According to DFT-PBEsol, a 2D slab of Sb2STe2 (isotropic in-plane strain of +2.25%) has an energy relative to the unstrained cell of 7.382 meV/atom and a mean in-plane stress, positive in tension of 1.739 N/m. At the MACE-MPA-0 (machine-learned potential) level, CeLaZn4 [Imm2] shows a volume of 22 Å³ per atom. According to DFT-PBEsol, Pt8GeSi3 [P2/m] (+1% biaxial strain in the (001) plane) has a longest distance from Si to its first shell of neighbours of 2.501 Å and a strain normal to the (001) plane of -0.993 %. At the DFT-r2SCAN level, Hf2Zr2SnO10 [R-3m] shows a theoretical band gap of 3.4 eV. According to DFT-HSE06, zinc-blende cadmium monosulfide (-1.5% (001) biaxial strain) has a theoretical smallest direct gap of 1.819 eV. In the lab, unstrained CdS (sphalerite, F-43m) shows a band gap of 2.42 eV (298 K). According to MACE-MPA-0 (machine-learned potential), Pd3Ni3GeSi2 [Pm] has a volume of 13 Å³ per atom. According to DFT-PBEsol, Zn2SSe [P3m1] (-1% (0001) biaxial strain) has a volume of 20 Å³ per atom. At the DFT-HSE06 level, a 2D slab of GdYBr6 (isotropic in-plane strain of +1%) shows a magnetic moment of 0.9 μB per atom.